At the HSE06 hybrid DFT level, a manganese-on-silicon substitution in β-silicon nitride (charge -1, spin 2, about Cs symmetry, nucleus: N with 2 Si at 1.69 Å and 1 Mn at 1.89 Å, 1.89 Å from the atom with the most spin) shows a smallest-magnitude principal value of the ¹⁴N hyperfine tensor of -1.13 MHz, a ¹⁴N A-tensor eigenvalue of intermediate magnitude of 1.21 MHz, a principal ¹⁴N hyperfine coupling constant of largest magnitude of -2.28 MHz and a core contribution to A_iso(¹⁴N) of -0.28 MHz.

According to HSE06 hybrid DFT, a copper-on-gallium substitution in gallium nitride (charge -1, spin 1/2, about Cs symmetry, nucleus: N with 3 Ga at 1.90 to 1.92 Å and 1 Cu at 2.04 Å, 2.04 Å from the atom with the most spin, mean of 2 alike) has a smallest-magnitude principal value of the ¹⁴N hyperfine tensor of 1.82 MHz, a ¹⁴N A-tensor eigenvalue of intermediate magnitude of 2.22 MHz, a principal ¹⁴N hyperfine coupling constant of largest magnitude of 8.12 MHz and a core contribution to A_iso(¹⁴N) of -1.69 MHz.